First-principles data

With RPBE, we obtain for B at the Cu(111)‖3C-SiC(111) coincidence interface, SiC being Si-terminated (one solute atom per 0.72 nm², with SiC strained -1.4% and -1.4% to fit a 13:9 surface-cell match at 13.9° rotation) (remark: not checked against measurements; an idealized interface, with no sites tried inside the SiC) a ΔE$_{seg}$ for the lowest-energy segregation site, bulk Cu interstitial reference (negative = attractive) of -0.86 eV. With r²SCAN, we obtain for boron at the Σ7 (111) twist boundary in face-centered cubic copper (one segregated atom for every 1.16 nm² of boundary) (remark: this method missed its lab check) a ΔE$_{seg}$ for the lowest-energy segregation site, bulk Cu interstitial reference (negative = attractive) of -0.59 eV. Calculations on boron at the coincidence-lattice interface of copper (111) with the tantalum-terminated (0001) face of WC-type TaN (one solute atom per 0.66 nm², with TaN strained -0.6% and -0.6% to fit a 4:3 surface-cell match at 30° rotation) with RPBE (remark: not checked against measurements; an idealized interface, with no sites tried inside the TaN) yield a ΔE$_{seg}$ for the lowest-energy segregation site, bulk Cu interstitial reference (negative = attractive) of -1.42 eV.